TASK predicts that an As vacancy close to the interface between Al₂O₃ and the cation-terminated (001) surface of In₀.₅Ga₀.₅As (d = 4.9 Å into In₀.₅Ga₀.₅As, measured from interface 1 (Al₂O₃ on the upper, cation-terminated (001) face of In₀.₅Ga₀.₅As)) (remark: one site in one model; one charge is only metastable; includes a wider rearrangement of the stack; the same calculation in HSE06 missed its lab check) has a transition level above valence band of In0.5Ga0.5As (+3/+1) of -0.61 eV, a transition level above valence band of In0.5Ga0.5As (+2/+1) of -0.85 eV and a transition level above valence band of In0.5Ga0.5As (-1/-2) of 1.02 eV. HSE gives the H interstitial at Si₃N₄/polar GaN interfaces (Si₃N₄ on N-face GaN(0001̄), interface 2, 4.9 Å deep in the GaN, 1 N neighbours for q = +1, 3 Ga for q = -1) (remark: one site in one model) a net spin moment (charge state -1) of 0.00 μB, a length of the H atom's shortest bond, to Ga (charge state -1) of 1.824 Å and an intrinsic atomic orbital (IAO) charge of the H atom (charge state -1) of -0.25 e. r2SCAN ΔSCF on r2SCAN+rVV10 geometries predicts that a Cl atom (in Cl3Hf; bonded to Hf; one of 3 alike) of reacted HfCl4 (split into Cl3HHfO (with OH from the slab, on O) and Cl (on Ge)) on Ge(100)-(2×1) slab with one OH at the same end of every dimer in a row and one H at the opposite end (coverage = 0.78/nm2) (remark: not checked against measurements; other products may be lower) has a core-level Cl 2p3/2 binding-energy shift (relative to Cl bonded to Hf in gaseous HfCl4) of -2.47 eV, an initial-state part of the Cl 2p3/2 shift (relative to Cl bonded to Hf in gaseous HfCl4) of -1.29 eV and a final-state (screening) part of the Cl 2p3/2 shift (relative to Cl bonded to Hf in gaseous HfCl4) of -1.18 eV. RPBE//rev-vdW-DF2 gives the elementary step CH₂CH* + * → CH₂C* + H* on Ir(100) (remark: not checked against measurements) a reaction energy (each species adsorbed separately) of -0.25 eV.